Simulation summary

According to PBEsol, orthorhombic ordered ZnSe0.5Te0.5 in Pmc21 has a bulk modulus of 57 GPa.
According to PBEsol, rhombohedral ZnMgRbBO3Br2 in R3 has a bulk modulus of 32 GPa.